[optB88-vdW//rev-vdW-DF2] the reaction CHCCCHO* → CHCCCH* + O* on Ir(100) (remark: the same calculation in rev-vdW-DF2 missed its lab check): reaction barrier measured from the adsorbed reactant = 1.07 eV
[rev-vdW-DF2] reaction Rh(CH2CHCHCH2)(Cp)* → Rh(Cp)* + CH2CHCHCH2* on Rh(211) precovered with 7.3 CO per nm², 1.78 nm² cell (remark: this method missed its lab check on clean surfaces' barriers; the saddle has no imaginary mode on a rigid slab; a lower path may have been missed): reaction barrier measured from the adsorbed reactant = 0.14 eV, transition-state energy referenced to the vapour-phase reactant = -2.97 eV
[optB88-vdW//rev-vdW-DF2] dissociation of adsorbed CH3CH2OH into adsorbed CH3CHOH and H on F-precovered Ru(0001) (11.8 F atoms per nm²), 1.02 nm² cell (remark: the same calculation in rev-vdW-DF2 missed its lab check on clean surfaces' barriers): reaction barrier measured from the adsorbed reactant = 1.92 eV
[rev-vdW-DF2] the reaction N2H4* → NH2NH* + H* on Mo(321) precovered with 3.6 N(CH3)2 per nm², 1.11 nm² cell (remark: this method missed its lab check on clean surfaces' barriers): reaction barrier measured from the adsorbed reactant = 0.48 eV, E_a of the reverse step, with the products adsorbed apart as the reference = 1.91 eV, transition-state destabilisation relative to the clean surface, both energies referenced to the gas (positive = less stable) = 0.57 eV